Task: estimate the DFT-PBE result for trigonal InAlAsP (P3m1).
Answer: formation energy -0.3 eV atom⁻¹

Task: estimate the optB88-vdW result for tetragonal Au₂BrCl (I4₁md) (remark: doubtful: it includes the strain energy of another functional's geometry).
Answer: formation energy -0.3 eV atom⁻¹